| formula | space group | system | method | remark | result |
|---|---|---|---|---|---|
| Si | Fd-3m | Sc on Si's site at the extrinsic stacking fault on (111), charge -1 | r2SCAN (VASP) | not checked against measurements; a lower structure may be missing | ΔE_seg (site adjacent to the fault plane, nearest position, negative = segregation favored) -0.146 eV |
| hexagonal SiC | P6_3mc | Sn on Si's site at the double Shockley stacking fault (6,2) on (0001), 4H polytype, Zhdanov notation read towards the Si face, charge state 0 | r2SCAN (VASP) | not checked against measurements | segregation energy at the site closest to the fault plane (relative to the bulk hexagonal site, negative if bound) 0.042 eV; ΔE_seg = E(lowest-energy site near fault) − E(bulk hexagonal site) 0.041 eV |